Calculated properties

Q: What does r2SCAN give for BeAl (Pm-3m)?
A: The near-Fermi-level density of states (DOS, window half-width ≈ 0.2 eV) is 0.301 states/eV per atom and the avg. Fermi velocity vF is 14.35 10⁵ m/s.

Task: estimate the PBEsol result for WC-type CrC.
Answer: near-Fermi-level density of states (DOS, window half-width ≈ 0.2 eV) 0.314 states/eV per atom and avg. Fermi velocity vF 3.821 10⁵ m/s